First-principles data

Crystal & Space group & Functional & Result \\
\hline
KPu4Cl12 & Im-3 & r2SCAN+U & magnitude of e²qQ/h at the Cl site 11.5 MHz; maximum chlorine nuclear quadrupole resonance (NQR) frequency 5.77 MHz \\
CrTa2O6 & P21/c & r2SCAN+U & magnitude of e²qQ/h at the Ta site 879 MHz; maximum tantalum nuclear quadrupole resonance (NQR) frequency 187 MHz \\